Simulation summary

1. Mo2 Se1 Te3 (P3m1), uniaxial strain ε = +1% along [0001]: r²SCAN computed bandgap energy 0.66 eV